Calculated properties

BCl_ads → B_ads + Cl_ads on the (111) surface of nickel / rev-vdW-DF2 / d_TS(B-Cl), breaking bond 2.30 Å / magnitude of the imaginary vibrational wavenumber at the saddle point, slab kept rigid 148 cm⁻¹ / net Bader charge of the adsorbate at the transition state -0.23 e / E_ZPE(TS) − E_ZPE(IS) -0.02 eV